Calculated properties

Within PBEsol+DMFT, ScPdNiGa (110) [F-43m, No. 216] (4.3-Å-thick slab) is found to have a maximum dynamically screened moment of a d shell in the paramagnetic state of 0.041 μB, a largest instantaneous d-shell magnetic moment of 0.984 μB and a QP mass enhancement of 1.074.

Within PBEsol+DMFT, Ru substituting for Se (site 2 of 2) in γ-GaSe [R3m] (1 in 14) is found to have a maximum dynamically screened moment of a d shell in the paramagnetic state of 1.995 μB and a largest instantaneous d-shell magnetic moment of 2.252 μB.

Within PBEsol+DMFT, HNiOCl (010) [R3m, No. 160] (9.7-Å-thick slab) is found to have a maximum dynamically screened moment of a d shell in the paramagnetic state of 1.878 μB and a largest instantaneous d-shell magnetic moment of 1.911 μB.

The Vac_{O}^0 defect (site 2 of 4) in WV2IrO8 [Imm2, No. 44] (36-atom supercell) was studied in PBEsol+DMFT, where its maximum dynamically screened moment of a d shell in the paramagnetic state equals 1.975 μB and its largest instantaneous d-shell magnetic moment equals 2.289 μB.

Mg3Ni5O8 [R-3m, No. 166] was studied in PBEsol+DMFT (remark: not the ground state), where its maximum dynamically screened moment of a d shell in the paramagnetic state equals 1.892 μB and its largest instantaneous d-shell magnetic moment equals 1.919 μB.

The Cu_{Co} defect in L21 MnCo2Al (substitution level 1/16) was studied in PBEsol+DMFT, where its maximum dynamically screened moment of a d shell in the paramagnetic state equals 3.234 μB and its largest instantaneous d-shell magnetic moment equals 3.455 μB.

The (110) surface of Fe3Pt2Ni [P4/mmm] (3.7 Å film) was studied in PBEsol+DMFT, where its maximum dynamically screened moment of a d shell in the paramagnetic state equals 2.846 μB and its largest instantaneous d-shell magnetic moment equals 2.983 μB.

CoPdP (100) [P4/nmm, No. 129] (3.6-Å-thick slab) was studied in PBEsol+DMFT, where its maximum dynamically screened moment of a d shell in the paramagnetic state equals 0.245 μB, its largest instantaneous d-shell magnetic moment equals 1.416 μB and its QP mass enhancement equals 1.468.

Ti3Cr3CN5 [P3m1, No. 156] was studied in PBEsol+DMFT (remark: not the ground state), where its maximum dynamically screened moment of a d shell in the paramagnetic state equals 2.796 μB and its largest instantaneous d-shell magnetic moment equals 3.039 μB.

The Cu_{Pd} defect in PbPdF4 [I4/mcm, No. 140] (substitution level 1/4) was studied in PBEsol+DMFT (remark: doubtful: the run may have ended in a false, metastable or unconverged electronic or spin state), where its maximum dynamically screened moment of a d shell in the paramagnetic state equals 1.834 μB and its largest instantaneous d-shell magnetic moment equals 1.876 μB.

VHf2Se4S2 [C2/m, No. 12] was studied in PBEsol+DMFT, where its maximum dynamically screened moment of a d shell in the paramagnetic state equals 1.231 μB, its largest instantaneous d-shell magnetic moment equals 2.021 μB and its QP mass enhancement equals 2.090.

Within PBEsol+DMFT, the (110) surface of Hf2MnRh [P4/mmm] (6.7 Å film) is found to have a maximum dynamically screened moment of a d shell in the paramagnetic state of 2.010 μB and a largest instantaneous d-shell magnetic moment of 2.627 μB.